formula  space group  system  theory  E_f [eV]
AgAu₄  I4/mmm, No. 139  V_Au× (next to 12 Au), 25-atom cell, Ag-rich  DFT-PBEsol  0.60